Calculated properties

Ta at the Σ5 (310)[001] symmetric tilt grain boundary in bcc Mo, substituting for Mo, 1.27 solute atoms per nm² | r2SCAN + Landauer transport (remark: this method missed its lab check on pure metals' clean boundaries; the solute hardly binds there; the solute's site lies off the boundary plane; may not be converged) | solute contribution to the specific grain boundary resistance 0.030 fΩ m² | area-normalized resistance 0.698 fΩ m² | 1 − T̄ (T̄ = mean electron transmission probability) 46.1 % | Landauer conductance per unit cross-sectional area 0.6607 ×10¹⁵ S/m²
Ag-doped Σ5 (210)[001] symmetric tilt grain boundary in fcc Cu, replacing Cu, 7.0 solute atoms per nm² | r2SCAN + Landauer transport (remark: this method missed its lab check on pure metals' clean boundaries) | solute contribution to the specific grain boundary resistance 0.105 fΩ m² | area-normalized resistance 0.247 fΩ m² | 1 − T̄ (T̄ = mean electron transmission probability) 22.3 % | Landauer conductance per unit cross-sectional area 0.8997 ×10¹⁵ S/m²
silicon replacing ruthenium at a Σ5 (310)[001] symmetrical tilt boundary in CsCl-structured RuAl, solute coverage 1.18 atoms/nm² | LAK + Landauer transport (remark: the same calculation in r2SCAN missed its lab check on pure metals' clean boundaries; may not be converged) | solute contribution to the specific grain boundary resistance -0.040 fΩ m² | area-normalized resistance 2.52 fΩ m² | 1 − T̄ (T̄ = mean electron transmission probability) 76.6 % | Landauer conductance per unit cross-sectional area 0.3036 ×10¹⁵ S/m²
Cu-doped Σ5 (310)[001] symmetric tilt grain boundary in fcc Al, interstitial solute, 3.96×10¹⁴ atoms/cm² | r2SCAN + Landauer transport (remark: this method missed its lab check on pure metals' clean boundaries; may not be converged) | solute contribution to the specific grain boundary resistance 0.086 fΩ m² | area-normalized resistance 0.432 fΩ m² | 1 − T̄ (T̄ = mean electron transmission probability) 38.3 % | Landauer conductance per unit cross-sectional area 0.8871 ×10¹⁵ S/m²
interstitial O at the asymmetric 86° grain boundary (8 -9 1 5)/(4 -3 -1 -15) in hcp Ru, site ranked 74 of 143 from the most stable by a learned potential, 0.97 solute atoms per nm² | LAK + Landauer transport (remark: the same calculation in r2SCAN missed its lab check on pure metals' clean boundaries) | solute contribution to the specific grain boundary resistance 0.033 fΩ m² | area-normalized resistance 0.855 fΩ m² | average electron reflection coefficient, incident from the (8 -9 1 5) grain 55.5 % | average electron reflection coefficient, incident from the (4 -3 -1 -15) grain 61.4 % | Landauer conductance per unit cross-sectional area 0.6832 ×10¹⁵ S/m²
Cl at the Σ9 (221)[1-10] symmetric tilt grain boundary in fcc Ir, replacing Ir, 4.51 solute atoms per nm² | PBEsol + Landauer transport (remark: the same calculation in r2SCAN missed its lab check on pure metals' clean boundaries; the solute changed the boundary's structure; may not be converged) | solute contribution to the specific grain boundary resistance 0.096 fΩ m² | area-normalized resistance 0.706 fΩ m² | 1 − T̄ (T̄ = mean electron transmission probability) 58.3 % | Landauer conductance per unit cross-sectional area 0.8249 ×10¹⁵ S/m²
O (interstitial) at a grain boundary in NiAl (CsCl prototype, asymmetric Σ75, (3 -4 0)/(2 -11 10), 52.2°), site no. 128 of 141 in order of increasing energy from a machine-learning potential, 0.81 solutes per nm² | LAK + Landauer transport (remark: the same calculation in r2SCAN missed its lab check on pure metals' clean boundaries; may depend on the cell's size; may not be converged) | solute contribution to the specific grain boundary resistance 0.13 fΩ m² | area-normalized resistance 0.908 fΩ m² | average electron reflection coefficient, incident from the (3 -4 0) grain 48.0 % | average electron reflection coefficient, incident from the (2 -11 10) grain 48.6 % | Landauer conductance per unit cross-sectional area 0.5322 ×10¹⁵ S/m²
Ti at the Σ9 (221)[1-10] symmetric tilt grain boundary in fcc Rh, replacing Rh, 4.62 solute atoms per nm² | LAK + Landauer transport (remark: the same calculation in r2SCAN missed its lab check on pure metals' clean boundaries; may not be converged) | solute contribution to the specific grain boundary resistance 0.233 fΩ m² | area-normalized resistance 0.630 fΩ m² | 1 − T̄ (T̄ = mean electron transmission probability) 58.9 % | Landauer conductance per unit cross-sectional area 0.9355 ×10¹⁵ S/m²
boron incorporated interstitially at the boundary between (113) twins in the C54 phase of TiSi2, solute coverage 1.4 nm⁻², axes a < b < c | LAK + Landauer transport (remark: the same calculation in r2SCAN missed its lab check on pure metals' clean boundaries; may not be converged) | solute contribution to the specific grain boundary resistance 0.070 fΩ m² | area-normalized resistance 1.73 fΩ m² | 1 − T̄ (T̄ = mean electron transmission probability) 51.1 % | Landauer conductance per unit cross-sectional area 0.2957 ×10¹⁵ S/m²
Zn substituting for Si at the (112)[1-10] symmetric tilt grain boundary in C11b MoSi2, 4.89 solute atoms per nm² | LAK + Landauer transport (remark: the same calculation in r2SCAN missed its lab check on pure metals' clean boundaries; may not be converged; sensitive to the cell, as the crystal has few channels) | solute contribution to the specific grain boundary resistance 5.9 fΩ m² | area-normalized resistance 22.2 fΩ m² | 1 − T̄ (T̄ = mean electron transmission probability) 72.1 % | Landauer conductance per unit cross-sectional area 0.03242 ×10¹⁵ S/m²
interstitial H at the Σ9 (221)[1-10] symmetric tilt grain boundary in fluorite CoSi2, solute coverage 0.79 atoms/nm² | PBEsol + Landauer transport (remark: the same calculation in r2SCAN missed its lab check on pure metals' clean boundaries; may not be converged) | solute contribution to the specific grain boundary resistance 0.020 fΩ m² | area-normalized resistance 1.91 fΩ m² | 1 − T̄ (T̄ = mean electron transmission probability) 61.0 % | Landauer conductance per unit cross-sectional area 0.3195 ×10¹⁵ S/m²
B at the symmetric Σ3 (111)[1-10] tilt GB in body-centered cubic W, interstitial solute, 1.44×10¹⁴ atoms/cm² | PBEsol with spin–orbit coupling + Landauer transport (remark: the same calculation in r2SCAN missed its lab check on pure metals' clean boundaries; may not be converged) | solute contribution to the specific grain boundary resistance -0.070 fΩ m² | area-normalized resistance 1.37 fΩ m² | 1 − T̄ (T̄ = mean electron transmission probability) 52.1 % | Landauer conductance per unit cross-sectional area 0.3791 ×10¹⁵ S/m²
interstitial B at the Σ11 (113)[1-10] symmetric tilt grain boundary in L12 Al3Sc, 0.9 solute atoms per nm² | PBEsol + Landauer transport (remark: the same calculation in r2SCAN missed its lab check on pure metals' clean boundaries; may not be converged) | solute contribution to the specific grain boundary resistance -0.21 fΩ m² | area-normalized resistance 1.50 fΩ m² | 1 − T̄ (T̄ = mean electron transmission probability) 46.4 % | Landauer conductance per unit cross-sectional area 0.3085 ×10¹⁵ S/m²
interstitial B at the (110) twin boundary in MnP-type NiSi, 2.94 solute atoms per nm² | PBEsol + Landauer transport (remark: the same calculation in r2SCAN missed its lab check on pure metals' clean boundaries; may not be converged) | solute contribution to the specific grain boundary resistance -0.1 fΩ m² | area-normalized resistance 1.05 fΩ m² | 1 − T̄ (T̄ = mean electron transmission probability) 39.3 % | Landauer conductance per unit cross-sectional area 0.3737 ×10¹⁵ S/m²